DFT results

cubic BN, diffusion of interstitial F, path: the lowest for long-range travel, charge -1; r²SCAN (remark: depends on the cell's size; not checked against measurements); lowest principal value of the migration dipole tensor, P_saddle − ⟨P_ground⟩ with the ground state averaged over its orientations (positive when it dilates the lattice): -19.0 eV; intermediate principal value of the saddle-point elastic dipole tensor relative to the orientation-averaged ground state (positive = expansive): -14.3 eV; highest principal value of the activation elastic dipole tensor (saddle point minus orientation-averaged ground state, positive for expansion): 47.6 eV
ordered Hf0.5Zr0.5O2 in No. 7, diffusion of interstitial Br, an ordered alloy, path: the lowest for long-range travel along one line, charge +1; HSE06 (remark: a rival form or path lies close; not checked against measurements); lowest principal value of the migration dipole tensor, P_saddle − ⟨P_ground⟩ with the ground state averaged over its orientations (positive when it dilates the lattice): -14.7 eV; intermediate principal value of the saddle-point elastic dipole tensor relative to the orientation-averaged ground state (positive = expansive): -7.1 eV; highest principal value of the activation elastic dipole tensor (saddle point minus orientation-averaged ground state, positive for expansion): 17.3 eV
diamond-cubic Ge in No. 227, diffusion of interstitial He, path: the lowest for long-range travel, charge 0; PBEsol (remark: the same calculation in r2SCAN missed its lab check); lowest principal value of the migration dipole tensor, P_saddle − ⟨P_ground⟩ with the ground state averaged over its orientations (positive when it dilates the lattice): -1.9 eV; intermediate principal value of the saddle-point elastic dipole tensor relative to the orientation-averaged ground state (positive = expansive): 2.6 eV; highest principal value of the activation elastic dipole tensor (saddle point minus orientation-averaged ground state, positive for expansion): 2.6 eV
4H-SiC, diffusion of interstitial Zn, path: the lowest for long-range travel within one plane, charge +2; PBEsol (remark: not checked against measurements); lowest principal value of the migration dipole tensor, P_saddle − ⟨P_ground⟩ with the ground state averaged over its orientations (positive when it dilates the lattice): -5.8 eV; intermediate principal value of the saddle-point elastic dipole tensor relative to the orientation-averaged ground state (positive = expansive): -1.5 eV; highest principal value of the activation elastic dipole tensor (saddle point minus orientation-averaged ground state, positive for expansion): 11.7 eV
beta-Si3N4, diffusion of interstitial Zr, path: the lowest for long-range travel along one line, charge +2; HSE06 (remark: the supercell may bias an open shell's anisotropy; not checked against measurements); lowest principal value of the migration dipole tensor, P_saddle − ⟨P_ground⟩ with the ground state averaged over its orientations (positive when it dilates the lattice): -4.5 eV; intermediate principal value of the saddle-point elastic dipole tensor relative to the orientation-averaged ground state (positive = expansive): -3.2 eV; highest principal value of the activation elastic dipole tensor (saddle point minus orientation-averaged ground state, positive for expansion): 5.5 eV
NiSi2 in Fm-3m, B migration by the vacancy mechanism, path: the lowest for long-range travel, on Si's site, paired with a vacancy of Si; PBEsol (remark: not checked against measurements); lowest principal value of the migration dipole tensor, P_saddle − ⟨P_ground⟩ with the ground state averaged over its orientations (positive when it dilates the lattice): -4.0 eV; intermediate principal value of the saddle-point elastic dipole tensor relative to the orientation-averaged ground state (positive = expansive): -2.6 eV; highest principal value of the activation elastic dipole tensor (saddle point minus orientation-averaged ground state, positive for expansion): 4.1 eV
β-Ga2O3, O-vacancy-assisted migration of O-site N, path: the lowest for long-range travel along one line, charge -1; PBEsol (remark: a rival form or path lies close; not checked against measurements); lowest principal value of the migration dipole tensor, P_saddle − ⟨P_ground⟩ with the ground state averaged over its orientations (positive when it dilates the lattice): -1.6 eV; intermediate principal value of the saddle-point elastic dipole tensor relative to the orientation-averaged ground state (positive = expansive): 5.3 eV; highest principal value of the activation elastic dipole tensor (saddle point minus orientation-averaged ground state, positive for expansion): 12.4 eV
ZB GaAs, diffusion of interstitial H, path: the lowest for long-range travel, charge -1; r²SCAN (remark: this method missed its lab check); lowest principal value of the migration dipole tensor, P_saddle − ⟨P_ground⟩ with the ground state averaged over its orientations (positive when it dilates the lattice): -6.2 eV; intermediate principal value of the saddle-point elastic dipole tensor relative to the orientation-averaged ground state (positive = expansive): -4.6 eV; highest principal value of the activation elastic dipole tensor (saddle point minus orientation-averaged ground state, positive for expansion): 11.0 eV